DFT results

formula & symmetry & method & result \\
\hline
La$_2$Ag$_2$Sn$_3$ & Cmcm, orthorhombic & r²SCAN & plasma frequency 2.34 eV; Fermi velocity v$_F$ (rms) 4.48 ×10⁵ m/s; resistivity–mean free path product (ρλ) 43.7 ×10⁻¹⁶ Ω m²; lowest Drude plasma frequency 1.59 eV; maximum Drude plasma frequency 2.72 eV; product of resistivity and electron mean free path along the most favourable axis 32.6 ×10⁻¹⁶ Ω m² \\
SrAu$_2$F$_8$ & I422, tetragonal & r²SCAN & electric field gradient V$_{zz}$ at Sr 1.13 ×10²¹ V/m²; asymmetry parameter η of the Sr EFG tensor 0.00; Sr quadrupolar coupling constant C$_Q$ (absolute value) 8.36 MHz; highest-frequency Sr NQR line 1.39 MHz; electric field gradient V$_{zz}$ at F 21.9 ×10²¹ V/m²; asymmetry parameter η of the F EFG tensor 0.05 \\
EuYAgTe$_3$ & Cmcm, orthorhombic & r2SCAN+rVV10 shifted to the HSE06 gap & calculated offset of the absorption onset above the band gap 0.23 eV; absorption threshold for vertical transitions at α = 10 μm⁻¹ 3.25 eV; linear absorption coefficient (direct transitions, 589 nm) 5.2 per μm; ideal solar cell efficiency for a 0.5 μm thick absorber with direct absorption only 26.3 % \\
CaBeSiO$_4$ & Cm, monoclinic & r²SCAN & n-type DOS effective mass 0.55 m0; conduction band effective density of states N$_c$ at 300 K 1e+19 cm⁻³; ΔE to next CB 2.08 eV; hole effective mass 1.9 m0; density-of-states mass m$_d$* for holes 2.3 m0; effective density of states in the valence band at 300 K 8.6e+19 cm⁻³ \\